Crystal	Case	Theory	Remark	Result
Cu native-oxide surrogate, Cu₂O(100) with 5.6 bridging OH per square nanometer	reaction O-[C4H12NSi]* + MoCl5 → O-MoCl4* + [C4H12NSi]Cl at a full inhibitor layer of bis(dimethylamino)dimethylsilane (bound by SiMe2(NMe2)2 + H* → SiC4H12N* + C2H7N; 1.4 per nm²), 1.43 nm² cell	r2SCAN+rVV10	not checked against measurements	apparent activation energy relative to the separated reactants -0.50 eV; E_a from the adsorbed state 2.01 eV; ΔE_r for forming the adsorbed products from the non-interacting reactants -1.62 eV; energy of the separated products relative to the separated reactants -1.68 eV
4H-SiC(0001), with one OH on each top Si atom	reaction O-H* + MoOCl4 → O-MoOCl3* + HCl, 0.98 nm² cell	r2SCAN+rVV10	this method missed its lab check on barriers; a higher saddle may lie on the way; on the hexagonally stacked one of this polytype's two terraces	apparent activation energy relative to the separated reactants 0.58 eV
a-Ta₂O₅ with a surface OH coverage of 4.7 per nm²	reaction [C5H7O2]* + Ru(tmm)(CO)3 → [C5H7O2]Ru(tmm)(CO)2* + CO (Ru(tmm)(CO)3 = tricarbonyl(trimethylenemethane)ruthenium) at a full inhibitor layer of acetylacetone (enol) (bound by Hacac + OH* → C5H7O2* + H2O; 3.1 per nm²), less one molecule per cell,, 1.27 nm² cell	optB88-vdW//r2SCAN+rVV10	not checked against measurements; one patch of a glass that a learned potential made; the slab has a lower form	apparent activation energy relative to the separated reactants 0.68 eV; E_a from the adsorbed state 1.75 eV; ΔE_r for forming the adsorbed products from the non-interacting reactants 0.22 eV; energy of the separated products relative to the separated reactants 0.52 eV
borosilicate glass (Si₃₀B₈O₇₂ model, Si:B = 15:4)	reaction B-O + H2O → B-OH + H-O of one molecule with one B-O bond, at one 1.37 Å bond picked as typical, with the attacked B bonded to 3 O, and the leaving O to 1 B and 1 Si at an angle of 130° to the bond	rev-vdW-DF2 on r2SCAN+rVV10 geometries	barely checked against measurements; the glass is a bond-switching model; probably about 0.2 eV too low, to judge by coupled cluster on molecules	ΔE‡ (relative to the separated gas molecule and glass) 0.88 eV